When Mn₅Ru₃ (space group Pmmm) is calculated with r²SCAN, the absorption cross section per unit volume of a small sphere in water from 400 to 700 nm is 11 μm²/μm³ and the absorption cross section per unit volume of a small sphere in water from 700 to 1350 nm is 4.7 μm²/μm³.